DFT results

r2SCAN+SOC run on Ge6 Rh7 Sc4 in Im3̄m, #229, bismuth substitutional on germanium (Bi_Ge), 8.33% Bi doping finished: density of states within about 0.4 eV of the Fermi energy = 0.397 states/eV per atom
HSE run on ZnTiO3 in P-1, (100) surface, 9.9 Å film finished: theoretical minimum vertical band gap = 5.055 eV [measured: bulk ZnTiO3 (R-3): band gap 3.1 eV]
r²SCAN run on F16 La3 Na3 O2 Sr3 in P1, #1, dopants on mutually distant sites (remark: doubtful: the reference from which the result counts may be unsound) finished: E(pair) − E(isolated defects) = -0.035 eV
GGA-PBEsol run on ordered Hf₀.₆Zr₀.₄N in Cm, #8, neutral zirconium monovacancy (V_Zr) (site 1 of 2), 30-atom simulation cell finished: density of states within about 0.4 eV of the Fermi energy = 0.314 states/eV per atom